AlIn3PAs3 in Pm; PBE; transverse sound velocity vt of the polycrystalline aggregate: 2.493 km/s; Debye temperature from elastic wave velocities: 275.1 K